First-principles data

r2SCAN predicts that a Bi-on-Hf substitution in beta-HfMo2O8 (1 in 4) (remark: doubtful) has an energy of substitution of 8.88 eV.

PBEsol predicts that the (001) facet of ε-Cu3Sn (Pmmn, No. 59) (9.6 Å film) has a DOS near EF (about ±0.2 eV) of 0.383 states/eV per atom.

LDA gives B2 TiCo (Pm-3m, No. 221) a DOS near EF (about ±0.4 eV) of 1.360 states/eV per atom and a max. atomic spin moment ms of 0.001 μB.

MS0 predicts that a neutral Na vacancy (site 2 of 2) in sodium lanthanum thallium iodide (Na2LaTlI6) (R3, No. 146) (30-atom cell, from the pure elements) (remark: doubtful: it includes the strain energy of another functional's geometry) has an E_form of 3.50 eV.

HSE06 predicts that the (010) surface of Pd2NiTe2 (Ibam) (16.9 Å film) (remark: doubtful: it includes the strain energy of another functional's geometry) has an E_surf of 0.18 J/m².

r2SCAN gives a Be-on-Pt substitution (site 2 of 2) in D024 TiPt3 (P63/mmc, No. 194) (1 in 24) a DOS near EF (about ±0.4 eV) of 0.521 states/eV per atom.

MS-PBEl gives a Sc-on-Hf substitution in Hf2Ga2Al intermetallic (P4/mbm, No. 127) (1 in 16) a DOS near EF (about ±0.4 eV) of 0.418 states/eV per atom.

LDA+SOC predicts that Ti2RhPtGa2 (P-6m2) has a DOS near EF (about ±0.4 eV) of 0.643 states/eV per atom.

LDA gives the (11-20) facet of strontium gold nitride (Sr2AuN) (R-3m, No. 166) (7.6 Å film) an electron affinity χ of 2.71 eV.

LDA gives the (0001) facet of tysonite-type BiF3 (7.2 Å film) (remark: doubtful: it includes the strain energy of another functional's geometry) an E_surf of 0.57 J/m².

PBEsol predicts that the (001) facet of iron niobium oxide (FeNb2O6) (C2/m, No. 12) (6.0 Å film) has a max. atomic spin moment ms of 3.291 μB.

LDA predicts that the (100) surface of YNiP2 (I-4m2) (9.4 Å film) has an E_vac − EF of 4.15 eV.